First-principles data

* amorphous InGaZnO4 (cooled at 3 K/ps), Zn atom (bonded to 5 O; 2.95 Å from the defect) at interstitial H (charge -1; as a hydroxyl; nearest metals Zn at 2.4 Å, Ga at 2.5 Å, In at 2.6 Å, In at 2.7 Å and Zn at 3.0 Å): r2SCAN (remark: such values missed their lab check; a learned potential made the glass; it may ionize in a larger cell; metals trap two of the electrons, and in HSE06 such forms are almost never as stable as charge +1; includes a lasting rearrangement of the glass) quadrupole coupling C_Q of ⁶⁷Zn -27.3 MHz, field-gradient asymmetry η 0.06